| crystal | space group | case | method | remark | result |
|---|---|---|---|---|---|
| MgZnGeSe3S | P1 | - | PBEsol | - | orientationally averaged effective hole mass (harmonic average) 0.382 m0; Voigt–Reuss–Hill shear modulus 20.73 GPa; Hill-averaged Young's modulus 52.63 GPa; ω_max(Γ) of the simulation cell 353.9 1/cm; energy of mixing ΔE_mix (reference states: MgZnGeS4 and MgZnGeSe4, both in space group I-4) 2.645 meV atom⁻¹; Poisson's ratio (Voigt–Reuss–Hill average) 0.269 |
| Mg2ScPd2 | C2/m | - | PET-MAD-S 1.6 (machine-learned potential) | - | lowest Γ-point phonon frequency excluding acoustic modes (imaginary reported as negative) 78.53 1/cm |
| LaYPd2 | Fm-3m | - | WC | doubtful: it includes the strain energy of another functional's geometry | E_f -0.8 eV/atom |
| YScGa2 | Amm2 | - | LDA | - | E_f -0.7 eV/atom |
| Li2ZnBr4 | P-42m | - | r2SCAN+D3(BJ) | - | static dielectric constant 5 |
| Fe2Rh | Fd-3m | - | r2SCAN | without LO-TO splitting | highest optical phonon frequency at Γ 477 1/cm |
| Hg2SnSiAs4 | I-4 | (001) plane strained biaxially by +2% | SG4 | - | volume 26 Å³ per atom |
| Sb2Ga2PAs3 | Pmm2 | - | PBEsol | without LO-TO splitting | highest optical phonon frequency at Γ 307 1/cm |
| SrLaGa4 | I-4m2 | - | PBEsol | without LO-TO splitting | highest optical phonon frequency at Γ 227 1/cm |
| NiGe2 | Pnnm | on the lattice of PtGe2 | WC | - | density of states within about 0.2 eV of the Fermi energy 0.512 states/eV per atom |
| LaOsSi3 | I4mm | - | PET-MAD-S 1.6 (machine-learned potential) | - | volume 18 Å³ per atom |
| AuIn4AlTe8 | P-42m | - | PBEsol | - | elastic stiffness coefficient c33 40.38 GPa; elastic stiffness coefficient c44 18.91 GPa; Poisson's ratio (Voigt–Reuss–Hill average) 0.281; longitudinal sound velocity v_l (polycrystalline) 2.788 km s⁻¹; aggregate shear-wave velocity V_S 1.539 km s⁻¹; Θ_D (elastic) 158.5 K |